Computed values

At the vdW-DF-cx+U+SOC level, an isolated sheet of CdI2-type CoBr2 (1L) shows an electron affinity (EA) of 4.50 eV.

At the BLYP level, the (111) surface of Cu2P in Fm-3m (9.4 Å film) shows a workfunction of 4.28 eV.

At the HSE06 level, the (100) surface of Mo2As3 in P21/m (12.0 Å film) shows a calculated band-gap energy of 0.00 eV.

At the PET-OMAD-S (machine-learned potential) level, a (100)-oriented Sr6Zn5Al surface in Cmmm, No. 65 (8.1-Å-thick slab) shows a specific surface energy of 0.49 J/m^2.

According to PET-OMAD-S (machine-learned potential), Au5Ag2Cu in I4/mmm, No. 139 has a lowest ω_opt(Γ) (< 0 if imaginary) of 54.98 cm⁻¹.

According to r²SCAN, La8Bi2As3PTe2 in C2/m, No. 12 has a mean atomic volume of 32.2 A^3/atom.

At the r²SCAN level, Fe2Pt in Pnma shows a near-Fermi-level density of states (DOS, window half-width ≈ 0.4 eV) of 0.637 states/eV per atom, a spin polarisation near the Fermi level of -60.09 % and a maximum spin magnetic moment on a single atom of 3.128 Bohr magnetons.

At the HSE06 level, KMnCl3 in I4/mcm shows a cell length a of 7.005 Å and a c lattice constant of 10.25 Å.

At the vdW-DF3-opt1 level, Y2SnC in P63/mmc, No. 194 (remark: doubtful: it includes the strain energy of another functional's geometry) shows a formation energy per atom of -0.66 eV atom⁻¹.

At the HSE06 level, a film with its surfaces parallel to the (100) planes of Ba3Al2GeSi (approximately 11 Å thick, indexed in the ordered unit cell, with Cd on the outermost Al sites) shows a calculated band-gap energy of 0.00 eV.

According to EAM (force field), a (11-20)-oriented delta-Pd2Al3 surface in P-3m1, No. 164 (6.3-Å-thick slab) has a specific surface energy of 0.98 J/m^2.

At the r²SCAN level, Zn4In4Ga3Ge in P1, No. 1 shows a near-Fermi-level density of states (DOS, window half-width ≈ 0.4 eV) of 0.323 states/eV per atom.

At the r²SCAN level, LaNiRuGe2 in F222 shows a near-Fermi-level density of states (DOS, window half-width ≈ 0.4 eV) of 0.595 states/eV per atom, a GH of 65.92 GPa, a polycrystalline Young's modulus (Hill) of 166.6 GPa, a Poisson's ratio (Voigt–Reuss–Hill average) of 0.263, an aggregate compressional wave velocity VP of 5.018 km/s and a vt (polycrystal) of 2.844 km/s.

At the r²SCAN level, a (100)-oriented CrB-type VB surface (9.0-Å-thick slab) shows a specific surface energy of 4.66 J/m^2.

At the HSE06 level, Se substituting for S (site 6 of 8) in Mg3Cd2Zn3S8 in Pm (1 in 16) shows a calculated width of the largest electronic gap close to EF of 2.926 eV and a calculated energy gap between occupied and unoccupied states of 2.926 eV.

According to PBEsol, a film with its surfaces parallel to the (010) planes of Rh3CuZn2 (slab thickness ca. 13 Å, Miller indices {110} in the underlying cubic lattice, Ag substitution at the outermost Cu positions) has a near-Fermi-level density of states (DOS, window half-width ≈ 0.2 eV) of 1.229 states/eV per atom.

At the HSE06 level, the (110) surface of Hf3MoRu2 in P4/mmm (6.8 Å film) shows a workfunction of 4.42 eV.

According to HSE06, the (010) surface of TaNiGe in Pnma (5.6 Å film) (remark: doubtful: it includes the strain energy of another functional's geometry) has a specific surface energy of 2.56 J/m^2.

According to r²SCAN, Si substituting for Ga (site 1 of 3) in MnGa in R-3m (1 in 13) has a near-Fermi-level density of states (DOS, window half-width ≈ 0.4 eV) of 0.512 states/eV per atom, a spin polarisation near the Fermi level of -23.76 % and a maximum spin magnetic moment on a single atom of 3.199 Bohr magnetons.

According to MS-PBEl, Hf4RhPd3 in Pm has a near-Fermi-level density of states (DOS, window half-width ≈ 0.4 eV) of 0.730 states/eV per atom.

According to HSE06, S_P (site 3 of 4) in Ga2AlP2As in P3m1, No. 156 (site fraction 1/12) (remark: doubtful: it includes the strain energy of another functional's geometry) has a substitutional energy of 0.95 eV.

At the TM level, the (10-10) surface of PtPd3Te8 in P-3m1 (10.5 Å film) (remark: doubtful: it includes the strain energy of another functional's geometry) shows a specific surface energy of 0.66 J/m^2.

At the rev-vdW-DF2 level, Zn substituting for In in Pd8In2Bi in Cmmm (1 in 6) (remark: doubtful: it includes the strain energy of another functional's geometry) shows a substitutional energy of 0.56 eV.

According to HISS, a (001)-oriented Mg2GeO4 surface in Fddd, No. 70 (10.8-Å-thick slab) has a calculated band-gap energy of 5.56 eV. Experiment gives Mg2GeO4 (spinel, Fd-3m) an optical gap of 5.1 eV (film, spectroscopic ellipsometry).